| formula | symmetry | case | theory | remark | result |
|---|---|---|---|---|---|
| β-Si3N4 (0001) surface with NH2 and NH densities of 6.0 and 6.0 nm⁻², respectively | - | reaction N-MoF5* + NH3 + NH3 → N-MoF4(NH2)* + NH3·HF (co-reactant's ligand exchange; following N-H* + MoF6 → N-MoF5* + HF; the grafted Mo is bonded to one N of the surface; one surface proton has also moved), surface supercell of 1.50 nm² | ωB97M-V//r²SCAN+rVV10 | not checked against measurements | co-adsorption energy of both molecules before reaction, negative if bound -1.01 eV; reaction energy to the adsorbed product state, referenced to the separated reactants, before desorption -0.36 eV |
| 3C-SiC | F-43m | Br on C's site, charge +3, no free-carrier scattering, 1e20 defects/cm³ | HSE06 (partly with r²SCAN force constants) + T-matrix and Boltzmann transport | the same calculation in r2SCAN missed its lab check on dopants that give free carriers; the defect's scattering is probably a little low; from a small supercell, whose images affect the defect strongly | mean phonon-defect scattering rate at 2 THz (force-constant perturbation only) 0.11 ns⁻¹; mean phonon-defect scattering rate at 3 THz (force-constant perturbation only) 0.61 ns⁻¹; mean phonon-defect scattering rate at 4 THz (force-constant perturbation only) 2.4 ns⁻¹; mean phonon-defect scattering rate at 6 THz (force-constant perturbation only) 30 ns⁻¹; mean phonon-defect scattering rate at 8 THz (force-constant perturbation only) 170 ns⁻¹; mean phonon-defect scattering rate at 12 THz (force-constant perturbation only) 94 ns⁻¹ |
| the Σ27 (115)[1-10] symmetric tilt grain boundary in bcc Mo | - | - | DFT-r2SCAN | this method missed its lab check | excess energy of the grain boundary per unit area 2.289 J/m^2; Vxs/A 0.29 Å |
| gaseous CHF2CH2 | - | name: 2,2-difluoroethyl radical | ωB97M-V without VV10//ωB97X-D3(BJ) | - | total dipole moment 2.22 D |
| the gas-phase dissociation InMe2(hfac) → InMe2 + hfac | - | hfac: hexafluoroacetylacetonato | B2GP-PLYP-D3(BJ)//ωB97X-D3(BJ) | not checked against measurements | D_0 4.64 eV |
| OH-terminated amorphous InGaZnO4 (6.9 OH nm⁻²) | - | surface In atom (bonded to 5 O; 4.1 Å below the adsorbate-free surface's top heavy atom; one of 2 alike) beside the adsorbed product of the step O-H* + O-Mg(C5H5)* → (O)2Mg* + CpH (earlier: MgCp2 binds at O-H and loses Cp as CpH), 0.86 nm⁻² coverage | PBEsol ΔSCF on r²SCAN+rVV10 geometries | its lab check passed, but had no case like this; one small patch, and a learned potential made the glass; the surface is metastable, as it has a lower form; its calibration, in a metal, may not carry over; the product may have lower forms | EB(In 3d5/2) (adsorbate-free surface E_vac = 0, calibrated to one experimental line) 448.81 eV |
| Pb/Ir(111) surface alloy with 0.25 ML Pb in the top layer | - | - | DFT-PBEsol | the added element's arrangement is assumed | electron work function 4.30 eV |
| the gas-phase dissociative ionization e⁻ + BH(OMe) → B(OMe)⁺ + H + 2 e⁻ | - | - | B2GP-PLYP-D3(BJ)//ωB97X-D3(BJ) | not checked against measurements | thermochemical threshold Eth(0 K) 11.21 eV |
| a-Si:H with 10 at.% H (H12Si108 model) | - | one CO molecule, transition state at the bottleneck of one cell, ring of 16 Si atoms, centered 1.37 Å from the nearest atom of the unperturbed glass, shortest contact C–H 1.89 Å | r²SCAN+rVV10 | a learned potential made the glass; for the intact gas, which may also react with the glass | harmonic vibrational frequency of the guest's highest mode with the glass atoms frozen 2080 1/cm; ω_harm of the guest (2nd highest mode, fixed host) 290 1/cm; 3rd highest harmonic frequency of the guest (host atoms fixed) 220 1/cm; 4th highest harmonic eigenfrequency of the guest with the glass immobilised 190 1/cm; 5th highest harmonic eigenfrequency of the guest with the glass immobilised 160 1/cm |
| W(110) with 3.5 Cl/nm² on the terrace | - | etch step *WCl3 + *Cl → WCl4(g) (the W is an adatom, and takes Cl from the terrace), cell area 1.13 nm² | rev-vdW-DF2//r²SCAN+rVV10 | not checked against measurements; a higher saddle may lie on the way; the open-shell product is less sure | maximum energy climb along the path through desorption, from any state to a later one 5.89 eV |
| Ni3Si | Pm-3m, cubic | Ni-Si divacancy | r²SCAN + transition-state theory with r²SCAN vibrations | this method missed its lab check on diffusion in compounds; uses lower magnetic states in which it wasn't relaxed | log₁₀ of the defect's own diffusivity (cm²/s, not multiplied by defect concentration) at 300 °C -10.8 |
| NMe3 adsorbed on bare α-MoO3(010) | - | molecular adsorbate, areal density 0.77 nm⁻² | HSE06-D3//r²SCAN+rVV10 | the gap nearly closes, so it's sensitive to the cell and method | adsorbate binding energy Eb (more negative = stronger binding) -0.26 eV |
| the aqueous equilibrium [MoO(O2)2(H2O)2] ⇌ [MoO(O2)2(OH)(H2O)]⁻ + H⁺ | - | ligand, in any protonation state: peroxide | r²SCAN-D4/SMD//B3LYP-D4 with 12 explicit outer waters | the same calculation in ωB97M-V/SMD missed its lab check; the method's mean absolute error on like measurements is 2.6 log units | −log₁₀ Ka (T = 25 °C) 2.4 |
| α-quartz SiO2(0001) surface with 9.7 geminal OH groups per nm² | - | etch step (*O)SiF3 + CF4(g) → *OCF3 + SiF4(g) (CF4 breaking the last Si-O back bond; once the site has reacted with 1 HF), in-plane cell area of 1.44 nm² | r²SCAN+rVV10 | - | ZPVE term in ΔEr (sep. reactants → sep. products) -0.01 eV |
| monoclinic Hf0.5Zr0.5O2 (P21/c) with uncompensated O vacancies on 1.56% of O sites | - | epitaxially strained to the (111) plane of the polar phase at 0% biaxial strain, in its own lowest-energy orientation, single Hf16Zr16O63 SQS | DFT-PBEsol | not checked against measurements; the monoclinic phase is strongly distorted | shortest lattice parameter of the pseudocubic cell 5.068 Å; intermediate-length cell edge in the pseudocubic setting 5.177 Å; longest pseudocubic lattice constant 5.387 Å |
| Al | Fm-3m, cubic | jump of one solute Pd atom into a neighboring Al vacancy, jump distance 2.83 Å, fractional displacement (0, 0.5, 0.5) | LAK + a wind-force scattering model | the same calculation in r2SCAN missed its lab check | wind effective valence times resistivity, K, with the current parallel to the atomic jump (negative sign for a wind force along the electron flow) -230 micro-ohm cm |
| isolated neutral Br–Y atom pair | - | ΔE = E_pair − ΣE_atom, lowest electronic state identified | scalar-relativistic CCSD(T) | not checked against measurements | interaction energy ΔE_int at 0.35 Å 5848.7 eV; interaction energy ΔE_int at 0.4 Å 4050.9 eV; interaction energy ΔE_int at 0.45 Å 2925.9 eV; interaction energy ΔE_int at 0.5 Å 2177.3 eV; interaction energy ΔE_int at 0.6 Å 1161.7 eV; interaction energy ΔE_int at 0.7 Å 670.5 eV |
| electron-induced dipolar dissociation of gaseous ZrCl4(PH3) into Cl⁻ and ZrCl3(PH3)⁺ | - | - | ωB97M-V//ωB97X-D3(BJ) | not checked against measurements | thermochemical threshold Eth(0 K) 7.58 eV |
| Ru (0001), bare | - | reaction Hacac → C5H7O2* + H* (by C-H scission; Hacac = acetylacetone (enol)), supercell area of 1.01 nm² | r²SCAN+rVV10 | - | Bader net atomic charge of the reacting C at the saddle point -0.11 e; Bader net atomic charge of the reacting H at the saddle point -0.02 e |
| free-standing (111) slab of polar orthorhombic (Pca21) Hf0.5Zr0.5O2 with 5 cation layers | - | c-axis polarization, Hf and Zr occupying alternate planes, 1×2 lateral cell, adsorbed F⁻ on the positive face and F on O sites on the negative face, each at a coverage of 3 per 91 Å² | r²SCAN+rVV10 | not checked against measurements | ⟨M–O⟩ bond length of 4-coordinated O at the negative polar (P⁻) termination 2.18 Å; average net Bader charge of O with 4 cation neighbors at the P− surface -1.34 e |
| amorphous In-Ga-Zn oxide (In:Ga:Zn = 2:1:3) | - | In atom (neighbours O at 2.08, 2.12, 2.19, 2.29 and 2.40 Å; nearest metal Zn at 3.35 Å; 4.86 Å from the defect) at an O vacancy (charge +1; the missing O was bonded to 1 Ga and 3 Zn; nearest metals Ga at 1.8 Å, Zn at 1.9 Å, Zn at 2.4 Å, Zn at 2.4 Å and Zn at 3.3 Å) | HSE06 on r²SCAN geometries | a learned potential made the glass; it may ionize in a larger cell; this form is never the stable one in HSE06 | s-channel spin population in the atom's projector augmented-wave sphere 0.003 electrons; p-orbital spin population in the atom's PAW sphere 0.002 electrons; on-site d spin population (PAW sphere) 0.001 electrons |
| amorphous Ga-Zn-O with Ga:Zn = 1:2 | - | O atom (bonded to 1 Ga and 2 Zn; to 1 Ga and 3 Zn without the defect; 2.76 Å from the defect) at interstitial H (charge -1; as a hydroxyl; nearest metals Ga at 2.4 Å, Zn at 2.5 Å, Zn at 2.5 Å, Zn at 2.6 Å and Zn at 3.0 Å) | DFT-r2SCAN | not checked against measurements; a learned potential made the glass; it may ionize in a larger cell; metals trap two of the electrons, and in HSE06 such forms are almost never as stable as charge +1; without the cell's charged background, about 0.2 eV higher per unit of positive charge; with the core hole its sign may differ | ΔEB(O 1s, initial state) with respect to the pristine-film O average -0.31 eV; defect-induced initial-state shift in the O 1s binding energy of the same atom -0.49 eV |
| Cl atom transfer from adsorbed SiClI2 to the Si-terminated (112) surface of tetragonal MoSi2, leaving SiI2* | - | - | harmonic transition-state theory on rev-vdW-DF2 | this method missed its lab check on barriers; a pose with a barely broken bond is lower; the saddle is mainly another motion than the bond's breaking | base-10 logarithm of the per-site reverse rate constant in s⁻¹ at 300 °C and unit coverages 6.8 |
| free-standing 1T-SnS2 monolayer with S at the Sn site | - | - | r²SCAN+rVV10 + spin-orbit coupling | such values missed their lab check | (+2/0) charge transition level above the VBM 0.04 eV; (+2/0) charge transition level below the CBM 1.92 eV; (+2/0) charge transition level relative to the vacuum level -7.08 eV |
| ferroelectric orthorhombic HfO2 | - | Gd(Hf) | DFT-HSE06 | the host's gap may be too narrow; not checked against measurements; 4f levels left out | (+1/−1) charge transition level above the VBM 0.68 eV; (+1/−1) charge transition level below the CBM 5.39 eV |
| polar orthorhombic ZrO2 whose cation sites are 6.25% Gd and 3.12% Ge, with 1.56% of the O sites vacant to compensate | - | zero stress, single Zr29Gd2GeO63 SQS, homogeneous polarization switching via the tetragonal phase | DFT-PBEsol | the same calculation in r2SCAN+rVV10 missed its lab check; probably an upper bound; real films switch at far lower fields | intrinsic switching field from the maximum slope of the energy path, forward 8.8 MV/cm; intrinsic coercive field from the maximum slope of the switching path, backward 6.3 MV/cm |
| bare TiN(100) surface | - | reaction WF6 → WF5* + F* at a full inhibitor layer of acetylacetone (enol) (bound by Hacac → C5H7O2* + ½ H2; 3.4 per nm²), less one molecule per cell,, supercell area of 1.78 nm² | r²SCAN+rVV10 | - | dTS(W–F), reacting atoms 2.78 Å; dTS(W–Ti), reacting atoms 3.15 Å; dTS(F–Ti), reacting atoms 1.88 Å |
| diamond cubic Si | Fd-3m, cubic | Se(Si)–N(i) pair, charge +1, atom: Se with 4 Si at 2.41 to 3.08 Å, part of the defect | r²SCAN ΔSCF | such values missed their lab check, which had only other elements; one k-point can split like atoms by about 0.3 eV; less sure, as charge may have moved towards the hole | Se 3d core-level binding energy shift relative to substitutional Se on the Si site in charge state 0 0.44 eV; core-hole screening contribution to the Se 3d binding-energy shift with respect to substitutional Se_Si with charge 0 0.25 eV |
| isolated neutral Ge–Bi atom pair | - | lowest-energy electronic solution found, classical scattering integral over the repulsive part of the pair potential, Ge impact on Bi at rest, energy as E_lab | scalar-relativistic r²SCAN | not checked against measurements | nuclear stopping cross-section εn at an incident energy of 135 eV 257 eV Å²; nuclear stopping cross-section εn at an incident energy of 404 eV 502 eV Å²; nuclear stopping cross-section εn at an incident energy of 1348 eV 960 eV Å²; nuclear stopping cross-section εn at an incident energy of 4043 eV 1580 eV Å² |
| bixbyite In2O3 | Ia-3 | Cr on In's site, on the In site with 6 O neighbours at a mean 2.19 Å, net spin 2 μB at charge +1 and 3 μB at charge 0, in a metastable form at charge 0 | DD-r²SCAN + one-dimensional multiphonon theory with HSE06 coupling | the host also self-traps holes; such values missed their lab check badly, and real capture can be far faster | hole capture cross-section σp at 300 K via direct multiphonon emission, defect charge q = 0 before capture 1.6e-16 cm² |
| an O vacancy near the interface of amorphous HfO2 on amorphous In3GaZn2O8 | - | 4.0 Å into the amorphous In3GaZn2O8 from interface 1, at a site bonded to 3 In + 1 Zn, Fermi level at the VBM of amorphous In3GaZn2O8, against O2 molecules | HISS | one site in one model; the defect moves or rebonds away from this site; a lower structure may be missing; not checked against measurements | defect formation energy E_f for q = +2 -3.07 eV |
| gaseous PtF2 | - | - | PBE0-D3(BJ) | spin-orbit coupling is treated only roughly | broken-symmetry singlet–triplet energy difference, E(BS singlet) − E(triplet) 34.3 kJ mol⁻¹ |